Calculated properties

formula; symmetry; case; functional; remark; result
C₄H₁₂Cl₂PtS₂; P2₁/c; P = 1.5 GPa; SCAN; doubtful; orientationally averaged effective hole mass (harmonic average) 6.825 m₀
La₂MgSiSe₆; R3̄; -; PBEsol+D3; -; orientationally averaged effective hole mass (harmonic average) 0.402 m₀
C₆H₄ClNO; P2₁; +1% isotropic strain within the (100) plane; r2SCAN+D4; -; "orientationally averaged effective hole mass (harmonic average) 3.489 m₀; elastic strain energy 0.126 meV/atom; mean in-plane normal stress in the tension-positive convention 0.175 GPa"
Bi₄SrBaO₈; Cm; -; DFT (LDA); doubtful; orientationally averaged effective hole mass (harmonic average) 2.165 m₀
CH₃Br; Cmc2₁; -; r2SCAN+D3(BJ); doubtful; orientationally averaged effective hole mass (harmonic average) 2.508 m₀
C₄H₂N₁₀O₇; Pc; P = 6 GPa; SOGGA11; -; orientationally averaged effective hole mass (harmonic average) 3.257 m₀
C₄H₈N₂O₄; C2/m; applied [100]–[010] shear of +1.2%; HSE06+D3; doubtful; orientationally averaged effective hole mass (harmonic average) 5.897 m₀
Al6Se5S; P3m1; +3% biaxial strain in the (0001) plane; PBEsol+D3; -; orientationally averaged effective hole mass (harmonic average) 0.527 m₀